Computed values

| compound | symmetry | system | functional | remark | result |
|---|---|---|---|---|---|
| ordered Hf$_{0.5}$Zr$_{0.5}$O$_{2}$ | Pc | Sb-for-Hf substitution, spin state with total moment 0 μB for defect charge +1 and 1 μB for defect charge 0 | HISS | one charge is never the lowest (negative U); such values missed their lab check | photon energy of vertical emission on electron capture at charge +1, if radiative 0.36 eV; vertical defect-to-conduction-band transition energy, initial charge 0 3.87 eV |
| gaseous methanethiol (MeSH) | - | C atom (bonded to 3 H and S), in the isolated-molecule limit | CCSD(T) with a fixed core hole on r2SCAN+rVV10 geometries | - | C 1s core-level shift with respect to C bound to 4 H atoms in gaseous CH$_{4}$ 0.66 eV |
| sapphire (Al$_{2}$O$_{3}$) | - | defect pair of a Ca-for-Al substitution and a Hf-for-Al substitution, charge +2, spin 1, about C1 symmetry, nucleus: Hf with 6 O at 2.00 to 2.08 Å, part of the defect, 5.36 Å from the atom with the most spin | DD-PBE0 on HSE06 geometries | the isotropic part lacks core polarization | ¹⁷⁷Hf Fermi contact hyperfine interaction -0.13 MHz; ¹⁷⁷Hf anisotropic hyperfine parameter b (A∥ = a + 2b) 0.02 MHz |
| α-cristobalite SiO2(101) with 4.9 single silanols per nm² | - | band of the O-H stretch of hydrogen-bonded OH bonded to Si (the higher in wavenumber of 2 such; one mode per cell) at the reacting site after the step O-H* + SiMe3(OMe) → O-SiMe2(OMe)* + CH4, 1.6 nm² cell | rev-vdW-DF2 | not checked against measurements; the product may have lower forms | out-of-plane IR intensity per cell 210 km/mol |